DFT results

Within r2SCAN+rVV10, an isolated Na adatom on the 4H SiC(0001) surface in which each top Si atom carries a single H (remark: may depend on the cell and k-mesh) is found to have a closest H separation at the diffusion saddle point (lowest-barrier hop) of 2.31 angstrom, a perpendicular height at the transition state for the most favourable hop, referenced to the clean surface's highest atom of 1.70 angstrom, a q_Bader at the saddle point of the easiest hop of 0.51 e and a magnitude of the adatom's Hirshfeld magnetic moment (spin only) at the easiest hop's transition state of 0.43 Bohr magnetons.